Computed values

a free-standing (010) film of 6 cation layers cut from monoclinic (P21/c) ZrO2, with 1 × (O replaced by NH) on each face per 27 Å² cell
functional: r2SCAN on r2SCAN+rVV10 geometries
remark: not checked against measurements; sensitive to the arrangement of H
magnitude of the difference between its faces' vacuum levels: 0.00 eV

a free-standing (111) film of 5 cation layers cut from monoclinic (P21/c) Hf0.5Zr0.5O2, Hf and Zr in alternate planes, with 3 HCl taken up on each face per 49 Å² cell
functional: LDA on r2SCAN+rVV10 geometries
remark: not checked against measurements; sensitive to the arrangement of H
magnitude of the difference between its faces' vacuum levels: 0.77 eV

isolated slab with 8 metal-atom layers built from bulk P21/c HfO2 in the (-101) orientation, with 2 H2O taken up on each face per 35 Å² cell
functional: r2SCAN on r2SCAN+rVV10 geometries
remark: not checked against measurements; sensitive to the arrangement of H
magnitude of the difference between its faces' vacuum levels: 0.00 eV